Ti5Pt6Zn in No. 71 / r2SCAN / theoretical bandgap energy: 0.00 eV
Ce6WO12 in No. 148 / r2SCAN+U / partial DOS of Ce 5d states at E_F per eV and Ce atom: 0.019 / partial DOS of Ce 4f states at E_F per eV and Ce atom: 2.93 / partial DOS of W 5d states at E_F per eV and W atom: 0.16 / partial DOS of O 2p states at E_F per eV and O atom: 0.031